Computed values

## CuAu3GaAl in P21/m
r²SCAN results
absorption cross section per unit volume of a small sphere in water from 400 to 700 nm: 14 μm²/μm³
absorption cross section per unit volume of a small sphere in water from 700 to 1350 nm: 2.9 μm²/μm³